Calculated properties

| formula | case | functional | remark | stable charge state q at EF = EV (amorphous Si3N4) [e] | equilibrium charge state at EF = EC in a-Si3N4 [e] |
|---|---|---|---|---|---|
| N vacancy in the near-interface region of a SiO2/Si3N4 heterostructure | within a-Si3N4, 1.1 Å beyond interface 2, first shell of 3 Si | DFT-r2SCAN | one site in one model; shallow levels aren't counted; the defect moves or rebonds away from this site | 1 | -1 |